Calculated properties

When a free-standing (100) slab of cubic (Fm-3m) ZrO2 with 6 cation layers (H2O coverage of 1 per 26 Å² on each side) is calculated with LDA on r2SCAN+rVV10 geometries (remark: not checked against measurements; the film left that phase as it relaxed, and what it became depends on the search; sensitive to the arrangement of H), the magnitude of the difference between its faces' vacuum levels is 0.00 eV.
We ran r2SCAN on r2SCAN+rVV10 geometries on a free-standing (001) film of 6 cation layers cut from α-PbO2-type (Pbcn) GeO2 (indexed on a 4.3 × 5.3 × 4.8 Å cell, 2×1 cell, with 5 H2O taken up on each face per 46 Å² cell) (remark: not checked against measurements; some molecules are loosely bound and turn easily; sensitive to the arrangement of H) and found that its magnitude of the difference between its faces' vacuum levels is 0.00 eV.